Computed values

monoclinic silver(II) oxide, (001) surface plane, terminated by O over 2 Ag | r²SCAN | surface energy 1.05 J/m2
Al₃RuC₃ (R3̄m), configurationally random alloy | r²SCAN | mixing energy 181.3 meV/atom | interaction parameter 1.692 eV per shared site | density 4.45 g/cm³ | volume above Vegard's law 1.3 %
diamond cubic silicon, substitutional Mg impurity (Mg_Si) | r²SCAN with HSE06 band edges (remark: further charges may be stable) | unpaired electrons (charge 0) 2 | unpaired electrons (charge -1) 1 | unpaired electrons (charge -2) 0.00
monoclinic HfO2 (P21/c), S on O's site next to Ta on Hf's site | HSE06 (remark: some electrons of S_O–Ta_Hf(-2) may be the host's own; a level of S_O–Ta_Hf may be missing) | binding energy (positive if they attract) (S_O(-1) + Ta_Hf(-1) → S_O–Ta_Hf(-2)) 0.63 eV
Bi1 Cu1 Pt1 S3 (P2₁2₁2₁), substitutional Mg impurity at the Cu site (Mg_Cu), defect formation energy minimized over growth conditions | r²SCAN with HSE06 band edges (remark: further charges may be stable) | formation energy with Fermi level at valence band top (charge +1) -0.16 eV | formation energy with Fermi level at valence band top (charge 0) 1.11 eV
Heusler Co2TiSn (Fm-3m), neutral Sn vacancy, Sn-rich | r²SCAN (remark: ends as Co on Sn's site beside a vacancy of Co) | formation energy 1.97 eV
rutile MgF2 (P42/mnm), F vacancy | HSE06 | emission width at 300 K (hole capture at charge 0) 0.90 eV
delta′-SrSiO3 (P21/c), interstitial Sr | r²SCAN with HSE06 band edges (remark: further charges may be stable) | unpaired electrons (charge +2) 0.00 | unpaired electrons (charge +1) 1 | unpaired electrons (charge 0) 0.00
Cd1 Cu2 S1 Se3 Sn1 (Cm), substitutional Al impurity at the Sn site (Al_Sn) | r²SCAN with HSE06 band edges | transition level above valence band (0/-1) 0.04 eV | transition level below conduction band (0/-1) 0.70 eV
InAl2P3 (Cc), P vacancy, site 4a at 0.14 0.09 0.39 | HSE06 (remark: further charges may be stable) | transition level above valence band (+3/+1) 0.23 eV | transition level below conduction band (+3/+1) 2.09 eV | transition level above valence band (+1/-1) 1.47 eV | transition level below conduction band (+1/-1) 0.85 eV
Ag2 Ge1 S4 Sn1 (Pmn2₁), substitutional F impurity at the S site (F_S), 4b lattice site, (x, y, z) = (0.2, 0.19, 0.59), growth limit where this defect forms most easily | r²SCAN with HSE06 band edges (remark: further charges may be stable) | formation energy with Fermi level at valence band top (charge +1) -0.17 eV | formation energy with Fermi level at valence band top (charge -1) 2.38 eV
BaNb₂O₆ (barium metaniobate) (Pbam), (100) surface plane, terminated by O over O and O | r²SCAN | surface energy 0.78 J/m2